{"formula": "gaseous Rh(cod)", "case": "name: (1,5-cyclooctadiene)rhodium", "xc": "ωB97M-V//ωB97X-D3(BJ)", "remark": "not checked against measurements", "vertical IP [eV]": 6.00, "adiabatic ionization energy [eV]": 5.95}
{"formula": "gaseous SiMe2F2", "case": "name: difluorodimethylsilane", "xc": "CCSD(T)//ωB97X-D3(BJ)", "remark": "not checked against measurements", "vertical IP [eV]": 11.56, "adiabatic ionization energy [eV]": 10.63}